DFT results

compound	symmetry	method	result
BaCuCmS$_{3}$	#63	r2SCAN	electron density of states mass 0.68 m_e; effective density of conduction states at 300 K 1.4e+19 per cm³; distance to the next conduction band of its spin 0.48 eV; hole mass 1.4 m_e; hole density of states mass 1.5 m_e; effective density of valence states at 300 K 4.5e+19 per cm³
K$_{3}$InI$_{4}$	#65	r²SCAN+rVV10	electrons per atom (filled shells, K 3p) 6.0; band centre from the valence band top (filled shells, K 3p) -13.30 eV; electrons per atom (filled shells, In 5s) 2.0; band centre from the valence band top (filled shells, In 5s) -2.49 eV; electrons per atom (filled shells, In 5p) 1.0; electrons per atom (filled shells, I 5p) 5.6